Simulation summary

With RPBE ΔSCF on r²SCAN+rVV10 geometries, we obtain for a surface W atom (bonded to 10 W, and to Zn of the adsorbate; level with the adsorbate-free surface's top heavy atom; one of 4 alike) beside the adsorbed product of the step ZnEt* → Zn* + Et* (earlier: ZnEt2 dissociates at its bond to Et) on W(110) (clean surface) (coverage 0.88 per nm²) (remark: its lab check passed, but had no case like this; the product may have lower forms) a W 4f7/2 BE (vs. EF, one-point calibration to experiment) of 31.02 eV and a XPS chemical shift of W 4f7/2 from the substrate component of -0.37 eV.